Computed values

With r2SCAN, we obtain for an interstitial platinum atom (Pt<sub>i</sub>) in BN [F-43m, cubic] (remark: this charge state isn't settled) a d<sub>min</sub>(Pt–N), q = +3 of 1.86 angstrom.